* amorphous In-Zn mixed oxide with a molar In-to-Zn ratio of 2:1, In atom (bonded to 5 O; 3.56 Å from the defect) at an O vacancy holding one H (charge +1; as H on metal; the missing O was bonded to 3 In; nearest metals In at 1.7 Å, In at 2.0 Å, In at 3.3 Å, Zn at 3.5 Å and In at 3.6 Å): r2SCAN meta-GGA (remark: such values missed their lab check, which had only other elements; a learned potential made the glass; includes a lasting rearrangement of the glass; the sign means little, as η is near 1) indium-115 quadrupolar coupling C_Q 158 MHz, quadrupole asymmetry parameter η 0.96
* hydroxylated monoclinic HfO2(001), with 7.6 bridging OH per nm², band of the O-H stretch of hydrogen-bonded OH bonded to two Hf (the higher in wavenumber of 2 such; one mode per cell) at the reacting site after the step O-H* + (O)2HfCl2* → (O)3HfCl* + HCl (earlier: HfCl4 binds at O-H and loses Cl as HCl, then the grafted group loses Cl as HCl to another O-H; one surface proton had also moved), 1.1 nm² cell: rev-vdW-DF2 (remark: not checked against measurements; the product may have lower forms) IIR per cell (E ⊥ surface) 3.5 km/mol
* reactant complex of the gas-phase protolysis Cu(P(CH3)3)(acac) + HCOOH → Cu(P(CH3)3)(HCOO) + Hacac, singlet; Hacac: acetylacetone (enol), acac: acetylacetonate: ωB97X-D3(BJ) d(Cu–O) for the bond broken by the reaction 2.01 angstrom, Mayer bond order of the reaction's scissile Cu–O bond 0.70, d(H–O) for the bond broken by the reaction 1.02 angstrom, Mayer bond order of the reaction's scissile H–O bond 0.88, Cu–O separation for the bond created by the reaction 3.58 angstrom, Cu-O Mayer bond order (bond formed by the reaction) 0.00
* α-Al2O3(0001) bearing 15.3 bridging OH per nm² (hydroxylated), reaction O-H* + PCl3 → O-PCl2* + HCl (first ligand exchange), lateral cell size 1.37 nm²: transition-state theory on rev-vdW-DF2//r²SCAN+rVV10 (remark: r2SCAN+rVV10 missed its lab check on barriers) log10 of the barrier-crossing rate in s⁻¹ per vacant site from the gas phase at 100 °C and 1 Torr 1.0, log10 of the barrier-crossing rate in s⁻¹ per vacant site from the gas phase at 200 °C and 1 Torr 1.1, log10 of the barrier-crossing rate in s⁻¹ per vacant site from the gas phase at 300 °C and 1 Torr 1.2, log10 of the barrier-crossing rate in s⁻¹ per vacant site from the gas phase at 400 °C and 1 Torr 1.3, lg(k/s⁻¹) for passage over the barrier from the adsorbed state at 100 °C 5.6, lg(k/s⁻¹) for passage over the barrier from the adsorbed state at 200 °C 7.1
* Si(100)-(2×1):Br with one Br per dimer Si atom, one impact of a neutral 25 eV Cl atom, normal incidence, b(Br) = 0.93 Å and b(Si) = 0.70 Å, with Br 2.1 Å above the top and Si at it, Ts = 0 K: r²SCAN molecular dynamics (remark: one trajectory, not a mean) residual kinetic energy of the retained atoms when the run ends at 447 fs 6.04 eV, increase in potential energy at the end of the 447 fs run 7.21 eV, energy transferred to the surrounding solid, modelled by damping, over the full 447 fs trajectory 5.48 eV
* surface Ni(PF3)4 splitting into Ni(PF3)3 and PF3, all adsorbed, on Ni/Si-terminated NiSi(111) precovered with 2.6 N(CH3)2 per nm², lateral cell area: 1.54 nm²: harmonic transition-state theory on RPBE//rev-vdW-DF2 (remark: no saddle was found on the path; may be too fast, as any rise to the separated fragments isn't counted) log10 of the unblocked reaction probability per gas-surface encounter at 300 °C (no blocking by the layer) -19.9
* LaCl3(10-10), reaction La* + Cl* + H(Me2amd)(g) → La(Me2amd)* + HCl(g) (Me2amd = N,N'-dimethylacetamidinate) at a top La atom (originally bonded to 8 Cl), 1.96 nm² cell: ωB97M-V//r²SCAN+rVV10 (remark: not checked against measurements) ΔE_uptake of the ligand 0.46 eV
* cubic MgZn3Se4 (space group P-43m, no. 215), Bi(Mg), alloy with ordered site occupancies: r²SCAN with HSE06 band edges (remark: a further charge may be stable) upper limit of the stable charge-state range 1 e, lowest stable net charge 0.00 e
* gas-phase ligand exchange between Mo(N(CH3)2)4 and SiH2Cl2 yielding Mo(N(CH3)2)3(SiHCl2) and HN(CH3)2: r²SCAN-D4//ωB97X-D3(BJ) (remark: not checked against measurements; part of the path wasn't followed, so the barrier may be higher) TS enthalpy at 298 K relative to separated reactants (singlet pathway, step 2 of 2) 97.1 kJ mol⁻¹
* the reaction H2O* → OH* + H* on Ru(0001) precovered with 6.9 Cl per nm², 1.02 nm² cell: RPBE//rev-vdW-DF2 forward barrier Ea,fwd, referenced to the adsorbed reactant 1.45 eV, reverse activation energy relative to the separately adsorbed products 0.65 eV, saddle-point energy with respect to the gaseous reactant 1.28 eV, transition-state energy relative to that on the clean surface, both referenced to the gas phase 0.57 eV
* amorphous Ga-Zn oxide (Ga:Zn = 1:5), H atom (of a hydroxyl; nearest O at 0.966 and 2.21 Å; its O has Zn at 1.99 Å (which has 4 O), Zn at 1.99 Å (4 O), Zn at 2.03 Å (4 O)) at an O vacancy holding two H (charge +2; as one H on metal and a hydroxyl; the missing O was bonded to 2 Ga and 1 Zn; nearest metals Ga at 1.7 Å, Zn at 2.0 Å, Ga at 2.9 Å, Zn at 3.0 Å and Ga at 3.3 Å): LAK on r²SCAN geometries (remark: such values missed their lab check, which had only other elements; a learned potential made the glass) nuclear quadrupole coupling constant C_Q of ²H 0.300 MHz, quadrupole asymmetry parameter η 0.01
* α-quartz SiO2 (space group P3221), Al on Si's site next to interstitial Na, charge -1, spin 1/2, about C1 symmetry, nucleus: Na with 6 O at 2.19 to 2.43 Å, part of the defect, 2.7 Å from the atom with the most spin: DD-PBE0 on HSE06 geometries (remark: this charge is never the stable one) CQ(²³Na) -4.03 MHz, net unpaired spin inside the atomic Voronoi polyhedron 0.003 electrons
* zinc-blende InP (space group F-43m), interstitial P, charge +3: r2SCAN meta-GGA (remark: such values missed their lab check, which had only other elements; one k-point can split like atoms by about 0.3 eV) initial-state P 2p core-level shift ΔEB with respect to the perfect crystal for the atom at 0.0 Å from the defect centre 3.20 eV, average change in phosphorus 2p binding energy from its perfect-crystal value for 4 atoms 2.4 Å from the defect center (initial-state approximation) 1.29 eV, average change in indium 3d binding energy from its perfect-crystal value for 6 atoms 3.2 Å from the defect center (initial-state approximation) 0.92 eV, average change in phosphorus 2p binding energy from its perfect-crystal value for 5 atoms 5.0 Å from the defect center (initial-state approximation) 0.64 eV, average change in indium 3d binding energy from its perfect-crystal value for 3 atoms 5.2 Å from the defect center (initial-state approximation) 0.96 eV
* Zn2SnO4 (space group P4122), Sc on Zn's site, on the 4a site with 6 O neighbours at a mean 2.13 Å: r²SCAN with HSE06 band edges (remark: a further charge may be stable; this method missed its lab check) upper limit of the stable charge-state range 1 e, lowest stable net charge 0.00 e
* gaseous SiCl(SH), name: chloro(sulfanyl)silicon: binary-encounter-Bethe (BEB) theory on Hartree-Fock orbitals with an ωB97M-V threshold (remark: this method missed its lab check) maximum total electron-impact ionization cross section 10.4 Å²
* SiO2/Si0.75Ge0.25(001) system with the in-plane lattice parameter fixed to that of Si, Si atom (bonded to 4 O at 1.61 to 1.63 Å; 5.2 Å from the defect's centre; 1.4 Å into the amorphous SiO2 from the interface) at interstitial H (charge 0; spin moment 1 μB; 0.9 Å into the amorphous SiO2 from the interface) in a stack: PBEsol ΔSCF on HSE06 geometries (remark: atoms' shifts narrowly missed their lab check; one small model of the interface; the alloy is an ordered stand-in; the frozen core made Si's shifts 12% too large in test molecules; includes this model's interface dipole) Si 2p ΔBE (initial-state part, ref. mean BE inside Si0.75Ge0.25 without the defect) 1.52 eV, screening contribution to the Si 2p core-level shift, referenced to the average inside the Si0.75Ge0.25 without the defect 1.88 eV